Simulation summary

Formula	Space group	System	Functional	Remark	Surface energy σ [J m⁻²]	expt.
rutile-type SiO2	-	(110) slab, 9.0-Å-thick slab	r2SCAN	-	1.5	SiO2 (amorphous): mean surface energy 0.27 J/m² (surface enthalpy)
hcp Re	P63/mmc	(11-20) surface, 6.9 Å film	PBE	doubtful: it includes the strain energy of another functional's geometry	3.4	-
SnOS	P213	(001) surface, 11.5 Å film	PBEsol	-	0.7	-
Nb2AsP	Imm2	(100) slab, 8.5-Å-thick slab	PBE	-	2.4	-
GaCu2BS4	I-4	(100) slab, 5.1-Å-thick slab	PET-MAD-S 1.6 (machine-learned potential)	-	0.8	-
Al8Co3	C2/m	(100) slab, 4.0-Å-thick slab	LDA	-	1.7	-
ferrotapiolite (Ta2FeO6)	-	(100) slab, 4.8-Å-thick slab	PBEsol	-	1.1	-
CuMgO2	I4_1/amd	(001) slab, 6.8-Å-thick slab	LDA	-	0.6	-
Rb2CO3	P6_3/mcm	(10-11) slab, 6.1-Å-thick slab	PBEsol	-	0.2	-
MgCdZn2O4	Amm2	(010) surface, 7.9 Å film	LDA	-	2.7	-
ZrHf5N6	C2/m	(100) slab, 20.3-Å-thick slab	MACE-MPA-0 (machine-learned potential)	-	1.4	-
HfMoN2	Pnnm	(100) surface, 10.1 Å film	PBEsol	-	2.3	-
Hf5Sc	P-62m	(10-10) slab, 9.5-Å-thick slab	PBEsol	-	2.2	-
MoW3Si8	Cmmm	(010) slab, 7.9-Å-thick slab	MACE-MPA-0 (machine-learned potential)	-	2.3	-
CsCl-type FeCo	-	(110) slab, 7.9-Å-thick slab	PBEsol	-	2.7	-
bcc Fe	-	(110) slab, 13.8-Å-thick slab	MACE-MPA-0 (machine-learned potential)	-	2.3	Fe (Im-3m): mean surface energy 2 J/m²
Ga3Al3As3Bi2Sb	Cm	(010) surface, 12.8 Å film	LAK	doubtful: it includes the strain energy of another functional's geometry	0.5	-
PtTe2	P-3m1	(10-10) surface, 14.0 Å film	WC	doubtful: it includes the strain energy of another functional's geometry	0.7	-
Al2S3	R-3c	(10-10) surface, 7.0 Å film	LDA	-	0.8	-
AgGaNBr	R3m	(11-20) surface, 6.6 Å film	PBEsol	-	0.5	-
NaCl	-	(110) slab, 8.1-Å-thick slab	PET-MAD-S 1.6 (machine-learned potential)	-	0.4	NaCl (Fm-3m): surface energy 0.3 J/m² (in air, splitting)
Zn2Hg2S3Se	P3m1	(11-20) slab, 8.2-Å-thick slab	PBE	-	0.2	-
Cd2PCl	R3m	(11-20) slab, 10.8-Å-thick slab	r²SCAN+D4	-	0.3	-
Al3NiPt	P3m1	(11-20) slab, 8.3-Å-thick slab	r²SCAN+rVV10	-	1.9	-